nickel palladium telluride (Ni2Pd6Te) in Cmmm, #65 was studied in r2SCAN, where its formation energy equals -0.08 eV/atom.
Within r2SCAN+rVV10, Bi1 Cd1 F4 La1 O2 in I4mm, #107 is found to have a net magnetic moment of 0.00 μB/atom.